Simulation summary

crystal, symmetry, case, theory, remark, result
tetragonal MgPt2Ta (110) surface, P4/mmm, 6.1 Å thick, HSE06, doubtful: it includes the strain energy of another functional's geometry, specific surface energy 2.02 J m⁻²
orthorhombic Mg3O8Sn2Zn, Imm2, "neutral Zn antisite on the Mg site (Zn_{Mg}) (4-fold site), supercell of 28 atoms", DD-r2SCANH+SOC, -, calculated largest energy gap near the Fermi level 5.630 eV; calculated E_LUMO − E_HOMO 5.630 eV
monoclinic B3W4 (110) surface, C2/m, 11.8 Å thick, MS0, doubtful: it includes the strain energy of another functional's geometry, specific surface energy 3.73 J m⁻²
monoclinic CrF5Sr, C2/c, -, PBEsol, -, calculated largest energy gap near the Fermi level 0.946 eV; calculated E_LUMO − E_HOMO 0.946 eV